{"compound": "first transition state in the aqueous cleavage of the Si-O bond of Si(CH3)2-O in the ring Si(CH3)2O(SiH2O)3 (a cluster model of a low-k organosilicate) by acid hydrolysis with H3O⁺", "system": "3 further explicit waters, etchant at 1 mol/L, associative path; at this point: Si-O forms and 2 H transfers", "method": "ωB97M-V/SMD//B3LYP-D4", "Si–O(leaving group) Wiberg bond index": 0.43, "IAO-derived charge of the silicon center [e]": 1.64, "IAO charge on the leaving O [e]": -0.87, "Si-O Wiberg bond order (forming bond)": 0.26}
{"compound": "first transition state in the aqueous cleavage of the Si-O bond of SiH(CH3)2-OSiH3 (a cluster model of a silylated oxide or low-k film) by acid hydrolysis with H3O⁺", "system": "3 further explicit waters, etchant at 1 mol/L, associative path; at this point: Si-O forms and 2 H transfers", "method": "ωB97M-V/SMD//B3LYP-D4", "Si–O(leaving group) Wiberg bond index": 0.45, "IAO-derived charge of the silicon center [e]": 1.34, "IAO charge on the leaving O [e]": -0.88, "Si-O Wiberg bond order (forming bond)": 0.24}
{"compound": "first transition state for breaking the Si-O bond of Si(CH3)(OH)2-OSiH3 (SiCOH low-k cluster model) with H3PO4 in aqueous solution", "system": "1 further explicit water, etchant at 1 mol/L, associative path; at this point: Si-O forms and H transfer", "method": "ωB97M-V/SMD//B3LYP-D4", "Si–O(leaving group) Wiberg bond index": 0.49, "IAO-derived charge of the silicon center [e]": 1.81, "IAO charge on the leaving O [e]": -0.85, "Si-O Wiberg bond order (forming bond)": 0.17}
{"compound": "intermediate in the aqueous cleavage of the Si-O bond of Si(OH)3-OHf(OH)3 (a cluster model of a silicate of Hf) by water (helped by H3PO4)", "system": "3 further explicit waters, etchant at 1 mol/L, associative path; at this point: adduct", "method": "ωB97M-V/SMD//B3LYP-D4", "Si–O(leaving group) Wiberg bond index": 0.47, "IAO-derived charge of the silicon center [e]": 1.88, "IAO charge on the leaving O [e]": -0.83}
{"compound": "first intermediate species in the splitting of the Si–O linkage of SiF3–OSiH3 (a molecular cluster model of SiO2) by HF attack in water", "system": "4 further explicit waters, etchant at 1 mol/L, associative path; at this point: adduct", "method": "ωB97M-V/SMD//B3LYP-D4", "Si–O(leaving group) Wiberg bond index": 0.67, "IAO-derived charge of the silicon center [e]": 2.05, "IAO charge on the leaving O [e]": -1.01}
{"compound": "SiF3-OSi(OH)3 cluster model of SiO2 in the second intermediate state of silicon–oxygen bond scission by OH⁻ in water", "system": "1 further explicit water, etchant at 1 mol/L, associative path; at this point: adduct", "method": "ωB97M-V/SMD//B3LYP-D4", "Si–O(leaving group) Wiberg bond index": 0.60, "IAO-derived charge of the silicon center [e]": 1.95, "IAO charge on the leaving O [e]": -1.04}
{"compound": "TS2 for Si–O bond cleavage in Si(OSiH3)F2-OSiH3 (SiO2 cluster model) by aqueous OH⁻", "system": "no further explicit waters, etchant at 1 mol/L, associative path; at this point: Si-O breaks and H transfer", "method": "ωB97M-V/SMD//B3LYP-D4", "Si–O(leaving group) Wiberg bond index": 0.11, "IAO-derived charge of the silicon center [e]": 2.03, "IAO charge on the leaving O [e]": -1.11}
{"compound": "the first transition state in the aqueous cleavage of the Si-O bond of Si(CH3)(OH)2-OSiH3 (a cluster model of a low-k organosilicate) by HF2⁻", "system": "no further explicit waters, etchant at 1 mol/L, associative path; at this point: Si-F forms", "method": "ωB97M-V/SMD//B3LYP-D4", "Si–O(leaving group) Wiberg bond index": 0.61, "IAO-derived charge of the silicon center [e]": 1.81, "IAO charge on the leaving O [e]": -1.04, "Si-F Wiberg bond order (forming bond)": 0.23}
{"compound": "second TS in the H3O⁺-mediated acidic hydrolysis of the Si-O linkage of SiF3-OSiH3, a SiO2 cluster, in water", "system": "4 further explicit waters, etchant at 1 mol/L, associative path; at this point: 2 H transfers", "method": "ωB97M-V/SMD//B3LYP-D4", "Si–O(leaving group) Wiberg bond index": 0.46, "IAO-derived charge of the silicon center [e]": 2.05, "IAO charge on the leaving O [e]": -0.87}
{"compound": "intermediate in the aqueous cleavage of the Si-O bond of Si(CH3)(OH)2-OSiH3 (a cluster model of a low-k organosilicate) by F⁻", "system": "2 further explicit waters, etchant at 1 mol/L, associative path; at this point: adduct", "method": "ωB97M-V/SMD//B3LYP-D4", "Si–O(leaving group) Wiberg bond index": 0.51, "IAO-derived charge of the silicon center [e]": 1.81, "IAO charge on the leaving O [e]": -1.02, "new-bond Si–F Wiberg index": 0.44}
{"compound": "the second intermediate in the aqueous cleavage of the Si-O bond of SiF3-OSi(OH)3 (a cluster model of SiO2) by F⁻", "system": "1 further explicit water, etchant at 1 mol/L, associative path; at this point: adduct", "method": "ωB97M-V/SMD//B3LYP-D4", "Si–O(leaving group) Wiberg bond index": 0.56, "IAO-derived charge of the silicon center [e]": 1.99, "IAO charge on the leaving O [e]": -1.05}
{"compound": "first transition state in the aqueous cleavage of the Si-O bond of SiF3-OHf(OH)3 (a cluster model of a silicate of Hf) by HF2⁻", "system": "3 further explicit waters, etchant at 1 mol/L, associative path; at this point: Si-F forms", "method": "ωB97M-V/SMD//B3LYP-D4", "Si–O(leaving group) Wiberg bond index": 0.87, "IAO-derived charge of the silicon center [e]": 2.06, "IAO charge on the leaving O [e]": -0.96, "Si-F Wiberg bond order (forming bond)": 0.15}